Calculated properties

Crystal, Space group, Case, Functional, Remark, Result
VMo(010) slab, "Pmmn, no. 59", 13.0 Å thin film, PBEsol, -, density of states N(E) averaged over approximately E_F ± 0.2 eV 0.988 states/eV per atom
PtAg3(311) slab, "Pm-3m, no. 221", 4.8 Å thin film, HSE03, doubtful, density of states N(E) averaged over approximately E_F ± 0.2 eV 0.262 states/eV per atom
LaRhSi2(001) slab, "Cmcm, no. 63", 6.3 Å thin film, PBEsol, -, density of states N(E) averaged over approximately E_F ± 0.2 eV 0.571 states/eV per atom
Ca3Pd2As4(110) slab, "C2/m, no. 12", 8.1 Å thin film, HSE06, -, density of states N(E) averaged over approximately E_F ± 0.2 eV 0.285 states/eV per atom
Pd2NiAu(11-20) slab, "R-3m, no. 166", 4.1 Å thin film, HSE06, "doubtful: the cells may be in different spin or electronic states, so their differences needn't come from the stated change", density of states N(E) averaged over approximately E_F ± 0.2 eV 0.267 states/eV per atom; spin polarisation of the electronic states near the Fermi level -17.51 %; largest on-site spin moment 1.478 μ_B
Fe2AlB2, P4/mbm, "(101) surface, 8.8 Å film", r2SCAN, -, density of states N(E) averaged over approximately E_F ± 0.2 eV 0.268 states/eV per atom; spin polarisation of the electronic states near the Fermi level 42.00 %; largest on-site spin moment 2.397 μ_B
Ti4CuGa5(110) slab, "P4/m, no. 83", 4.4 Å thin film, r2SCAN, -, density of states N(E) averaged over approximately E_F ± 0.2 eV 1.097 states/eV per atom
HfZrAg, I4mm, "(100) surface, 6.4 Å film", TM, -, density of states N(E) averaged over approximately E_F ± 0.2 eV 1.272 states/eV per atom
Ru2Co3, C2/m, "(100) surface, 7.2 Å film", HSE06, -, density of states N(E) averaged over approximately E_F ± 0.2 eV 0.365 states/eV per atom; spin polarisation of the electronic states near the Fermi level -22.73 %; largest on-site spin moment 2.210 μ_B
Au3Sb2(11-20) slab, "P-3m1, no. 164", 9.9 Å thin film, PBEsol, doubtful, density of states N(E) averaged over approximately E_F ± 0.2 eV 0.440 states/eV per atom
MgZrSb, P4/nmm, -, r2SCAN, -, density of states N(E) averaged over approximately E_F ± 0.2 eV 0.287 states/eV per atom
Au4Sn2Bi3, C2/m, "(010) surface, 8.4 Å film", HSE12s, -, density of states N(E) averaged over approximately E_F ± 0.2 eV 0.389 states/eV per atom
HfZr2NbN4, R3m, -, HSE06, -, density of states N(E) averaged over approximately E_F ± 0.2 eV 0.281 states/eV per atom
Y5PdIn4, "P4/mmm, no. 123", -, PBEsol, -, density of states N(E) averaged over approximately E_F ± 0.2 eV 0.585 states/eV per atom
CoAu5, -, "thin (101)-oriented layer, approximately 11 Å thick, {331} in cubic notation", r2SCAN, -, density of states N(E) averaged over approximately E_F ± 0.2 eV 0.407 states/eV per atom; spin polarisation of the electronic states near the Fermi level -21.84 %; largest on-site spin moment 2.164 μ_B
SrMnZrN3(001) slab, "P2_1/m, no. 11", 14.6 Å thin film, HSE06, -, density of states N(E) averaged over approximately E_F ± 0.2 eV 0.076 states/eV per atom; spin polarisation of the electronic states near the Fermi level 26.80 %; largest on-site spin moment 2.304 μ_B
BaCo2B2, I4/mmm, "(101) surface, 13.7 Å film", PBEsol, -, density of states N(E) averaged over approximately E_F ± 0.2 eV 0.467 states/eV per atom
LaIr2SnSb, P4/nmm, "(100) surface, 4.4 Å film", r2SCAN+SOC, doubtful, density of states N(E) averaged over approximately E_F ± 0.2 eV 0.439 states/eV per atom
Ti2NbIn(001) slab, "Cmcm, no. 63", 9.4 Å thin film, HSE06, -, density of states N(E) averaged over approximately E_F ± 0.2 eV 0.890 states/eV per atom
CoPdP(100) slab, "P4/nmm, no. 129", 7.1 Å thin film, r2SCAN, doubtful, density of states N(E) averaged over approximately E_F ± 0.2 eV 0.547 states/eV per atom
Mn3Fe2Co2(11-20) slab, "R-3m, no. 166", 4.8 Å thin film, vdW-DF3-opt1, doubtful, density of states N(E) averaged over approximately E_F ± 0.2 eV 1.645 states/eV per atom
Ti2PtNi2, -, "(100) film, about 10 Å thick (on the ordered crystal's own axes), with Co for the outermost Ni", r2SCAN, -, density of states N(E) averaged over approximately E_F ± 0.2 eV 0.910 states/eV per atom
FeCoNi(110) slab, "P4/mmm, no. 123", 3.5 Å thin film, optPBE-vdW, -, density of states N(E) averaged over approximately E_F ± 0.2 eV 1.334 states/eV per atom; spin polarisation of the electronic states near the Fermi level -71.31 %; largest on-site spin moment 2.875 μ_B
Hf2Pd2Au, Cmcm, -, HSE03, -, density of states N(E) averaged over approximately E_F ± 0.2 eV 0.445 states/eV per atom